Computed values

GaAlAs2 (P-4m2) doped with zinc to 6.8×10²⁰ cm⁻³ (6.25% of the aluminum sites), ordered alloy, periodically repeated neutral dopants, lattice constants fixed at the undoped r2SCAN values, no SOC
functional: LAK on r²SCAN geometries
remark: the same calculation in HSE06 missed its lab check
rigid-band blue shift of the absorption edge of the undoped host at the same hole density: 0.220 eV
plasma effective mass of holes (undoped host, rigid bands, same carrier density): 0.498 m_e
unscreened plasma energy of the undoped host in the rigid-band approximation at the same hole concentration: 1.38 eV

Ni2Al3 [P-3m1], randomly placed interstitial O atoms, 3.0 per 100 lattice sites, begun near sites of Ni, with those atoms pushed between the sites instead
functional: LDA on PBEsol geometries
remark: not fully relaxed
density of states at the Fermi level: 0.31 states/(eV atom)

TiSi2 [Cmcm], Fe migration by the interstitial mechanism, axes a < c < b
functional: RPBE on r²SCAN geometries
remark: not checked against measurements; a structure wasn't relaxed in its final electronic state
migration energy along [100]: 3.71 eV
upper estimate of the hopping barrier for two-dimensional migration within the (010) plane: 3.77 eV
upper bound on the barrier to 3D long-range migration, E_m: 3.79 eV
highest saddle-point energy along the Fe diffusion path relative to bulk Fe: 3.71 eV

GaSb [F-43m], Ga PKA, one simulation of a primary knock-on atom with 4 bonds to antimony, 0 K cell of 144 atoms, launched with 13.1 eV roughly 3° off [100] and 53° from head-on toward a bonded neighbor, launch line passing 2.0 Å from the antimony atom 4.7 Å ahead
functional: r²SCAN molecular dynamics
PKA displacement at t = 59.17 fs: 2.97 Å
PKA displacement at t = 89.15 fs: 4.06 Å
PKA displacement at t = 132.81 fs: 4.46 Å
PKA displacement at t = 198.34 fs: 4.49 Å
PKA displacement at t = 295.84 fs: 4.97 Å
PKA displacement at t = 438.34 fs: 5.19 Å

monoclinic HfO2, W incorporated on the Hf sublattice next to C incorporated on the O sublattice (W_{Hf}–C_{O}), charge -1, spin 1/2, on the O site with 4 Hf at a mean 2.20 Å, about C1 symmetry, nucleus: Hf with 7 O at 2.04 to 2.27 Å, 3.43 Å from the atom with the most spin
functional: r²SCAN on HSE06 geometries
remark: hardly checked against measurements for such a metal; the isotropic part lacks core polarization
isotropic component of the ¹⁷⁷Hf hyperfine tensor: 17.4 MHz
¹⁷⁷Hf anisotropic hyperfine parameter b (A∥ = a + 2b): -0.38 MHz

gaseous Fe(acac)2, name: bis(acetylacetonato)iron
functional: G0W0@ωB97X-D3(BJ)//ωB97X-D3(BJ)
remark: not checked against measurements
binding energy of occupied level 7, counted from the highest, with levels of like energy grouped: 10.4 eV
binding energy of occupied level 8, counted from the highest, with levels of like energy grouped: 10.6 eV
binding energy of occupied level 9, counted from the highest, with levels of like energy grouped: 10.8 eV
binding energy of occupied level 10, counted from the highest, with levels of like energy grouped: 11.1 eV
binding energy of occupied level 11, counted from the highest, with levels of like energy grouped: 11.2 eV
binding energy of occupied level 12, counted from the highest, with levels of like energy grouped: 11.6 eV

N replacing O near the interface of SiO2 on the polar GaN surfaces, 2.6 Å deep in a-SiO2 on N-face GaN (000-1), interface 2, 2 Si neighbours
functional: TASK
remark: one site in one model; the same calculation in HSE06 missed its lab check
thermodynamic charge-state transition energy (+1/0) from the valence band top of GaN: 0.36 eV
thermodynamic charge-state transition energy (0/-1) from the valence band top of GaN: 1.41 eV

wurtzite ZnO [P63mc], Mg on Zn's site next to Si on Zn's site, charge +2, Cs symmetry, local vibrational mode: the 7th highest of 9 found about its light atoms, in a phonon gap
functional: r²SCAN
remark: further local modes may be missing
vibration angle of the defect's Mg atom with respect to the c-axis: 87 °

RuAl [Pm-3m], Nb incorporated on the Ru sublattice (Nb_{Ru})
functional: RPBE on r²SCAN geometries
remark: not checked against measurements
heat of solution of niobium (references: bulk Nb and bulk Ru): 0.62 eV

m-HfO2(001) on a-SiO2, Hf atom (bonded to 6 O at 2.02 to 2.24 Å; 2.1 Å from the defect's centre; 4.0 Å into the monoclinic HfO2 from the interface) at an O vacancy (charge -1; spin moment 1 μB; 2.5 Å into the monoclinic HfO2 from the interface) in a stack
functional: PBEsol ΔSCF on HSE06 geometries
remark: atoms' shifts narrowly missed their lab check; one small model of the interface; the mean of any spin-split line; includes a move of the unpaired electrons, which photoemission may not show; the frozen core made Hf's shifts 21% too large in test molecules
Hf 4f CLS vs. the average BE in the defect-free m-HfO2 interior: -1.38 eV

a free-standing (01-12) film of 8 cation layers cut from α (corundum, R-3c) Al2O3, indexed on a 4.8 × 4.8 × 13.0 Å cell, 2×2 cell, bare, doped with 2 Mg for Al and 1 O vacancy per 97 Å² cell, dopants in the outermost cation layer
functional: r²SCAN+rVV10
remark: not checked against measurements
solution energy (taking up rock-salt MgO and giving off corundum): 0.357 eV per Mg
doping-induced change in the vacuum level difference (dopant-side surface minus opposite surface): -0.48 eV

Ti2N [P42/mnm], Pd at an interstitial site (Pd_{i})
functional: RPBE on r²SCAN geometries
remark: not checked against measurements
E_sol(Pd) vs. bulk Pd: 3.68 eV